Simulation summary

formula  symmetry  case  method  remark  E_form [eV]
Ba2ScPd4Sb3  P-4m2  neutral Ba vacancy, 30-atom cell, from the pure elements  MACE-MPA-0 (machine-learned potential)  -  2.93
MgCaSrPAs  Cmc21  neutral Sr monovacancy (V_Sr), vs. pure elements, 60 atoms/cell  r²SCAN  -  5.18
Ga4In3As2Sb5  P1  neutral Sb monovacancy (V_Sb) (site 3 of 5), vs. pure elements, 28 atoms/cell  r2SCAN+D4+SOC  doubtful: it includes the strain energy of another functional's geometry  3.24
Pb2CaSrTe4  P2/m  neutral interstitial Cu (Cu_i), vs. pure elements, 32 atoms/cell  r2SCAN+SOC  doubtful: it includes the strain energy of another functional's geometry  1.60
Al3CuLa3Si2  P31m  neutral Al monovacancy (V_Al), vs. pure elements, 27 atoms/cell  r²SCAN  -  1.19
RbAgSiF6  P312  neutral O interstitial, 27-atom cell, from the pure elements  HSE06  doubtful: it includes the strain energy of another functional's geometry  2.32
Cu5Mg  R32  neutral Cu monovacancy (V_Cu) (next to 10 Cu and 2 Mg), Mg-rich limit, 24-atom supercell  PBEsol  -  1.16
TlWOBr4  C2/m  neutral O monovacancy (V_O), vs. pure elements, 28 atoms/cell  PBEsol  doubtful: it includes the strain energy of another functional's geometry  5.65
RhIr3  P4/mmm  neutral Ir monovacancy (V_Ir) (next to 12 Ir), Ir-rich limit, 32-atom supercell  HSE06  doubtful: it includes the strain energy of another functional's geometry  2.20
GaPt3Sr2Si4  P-4m2  neutral Ga-on-Si antisite defect (Ga_Si) (site 2 of 3), vs. pure elements, 30 atoms/cell  PBEsol  -  0.27
Ga5In3Te4Se4  Pm  neutral In-on-Ga antisite defect (In_Ga) (next to 1 Ga and 3 Se), vs. pure elements, 32 atoms/cell  r2SCAN+D3(BJ)  -  -0.08
Sb8Se3  C2/m  neutral Sb monovacancy (V_Sb) (site 1 of 4), Se-rich limit, 44-atom supercell  r2SCAN+rVV10  doubtful: it includes the strain energy of another functional's geometry  1.14